At the MACE-MPA-0 (machine-learned potential) level, PdCoFe2 (P4/mmm) (uniaxially strained by +0.8% along [100]) shows an energy difference ΔE with respect to the unstrained lattice of 0.235 meV/atom and a σ (uniaxial, tension positive) of 0.715 GPa.
According to vdW-DF-cx, Sn2CuAg5 (Pmm2) ((010) in-plane biaxial strain of -3%) (remark: doubtful) has an energy difference ΔE with respect to the unstrained lattice of 13.37 meV/atom.